Compound & Case & Functional & Minimum Ga-Mo distance from the solute [angstrom] & QTAIM charge of the Ga solute [e] & Gallium solute atomic volume from Voronoi analysis [Å³] \\
\hline
Ga-doped Σ11 (332)[1-10] symmetric tilt grain boundary in bcc Mo & solute at its minimum-energy site, area per solute 0.93 nm² & DFT (r2SCAN) & 2.55 & -0.42 & 15.6 \\